With DFT (PBEsol), we obtain for C1 Ge1 Si4 Sn2 [#8] (remark: doubtful: the cell and its end members may not have kept one structure) an energy of mixing ΔE_mix (reference states: Si4CGe3 and Si4CSn3, both in space group Cm) of 169.6 meV/atom.